{"formula": "tetragonal Ruddlesden-Popper Hf2Sr3O7(110) slab", "case": "top layer half a plane of O, then Sr3Hf2O3, from the bulk band edges", "xc": "HSE06 hybrid DFT", "electron affinity (EA) [eV]": 1.40}
{"formula": "Na4CdP2", "sg": "R-3m", "case": "(0001) surface, ending in Na over P, from the bulk band edges", "xc": "HSE06 hybrid DFT", "electron affinity (EA) [eV]": 2.15}